DFT results

According to r2SCAN+rVV10, an I atom (bonded to Ti, and to Ni of the surface; one of 2 alike) of intact adsorbed TiI4 on clean NiSi(010) slab (Miller indices referred to the Pnma cell with b shortest) (coverage 0.89 per nm²) (remark: the thin slab distorts; the surface is metastable, as it has a lower form; partly dissociated, with a bond stretched by over 18%; at best metastable, as a reacted form is lower) has a bond length I-Ti of 2.81 Å, a bond length I-Ni (to the surface) of 2.60 Å and a height above the adsorbate-free surface's top heavy atom of 2.8 Å.